First-principles data

Ca₂LaZn₆ in P6/mmm / r²SCAN / plasma frequency 4.46 eV / rms Fermi velocity 5.16 ×10⁵ m/s / resistivity times mean free path 14.1 ×10⁻¹⁶ Ω m² / lowest plasma frequency 3.89 eV / highest plasma frequency 5.41 eV / resistivity times mean free path along best axis 10.4 ×10⁻¹⁶ Ω m²
AgAu₂Mg₂ in P4/mbm / r²SCAN / plasma frequency 6.90 eV / rms Fermi velocity 10.6 ×10⁵ m/s / resistivity times mean free path 11.6 ×10⁻¹⁶ Ω m² / lowest plasma frequency 6.80 eV / highest plasma frequency 7.10 eV / resistivity times mean free path along best axis 10.8 ×10⁻¹⁶ Ω m²
NaCl-type BiTm / r2SCAN+rVV10 / plasma frequency 2.36 eV / rms Fermi velocity 7.50 ×10⁵ m/s / resistivity times mean free path 67.5 ×10⁻¹⁶ Ω m²
CaSn₂Y₂ in P4/mbm / r²SCAN / plasma frequency 1.99 eV / rms Fermi velocity 3.36 ×10⁵ m/s / resistivity times mean free path 43.2 ×10⁻¹⁶ Ω m² / lowest plasma frequency 1.94 eV / highest plasma frequency 2.09 eV / resistivity times mean free path along best axis 38.4 ×10⁻¹⁶ Ω m²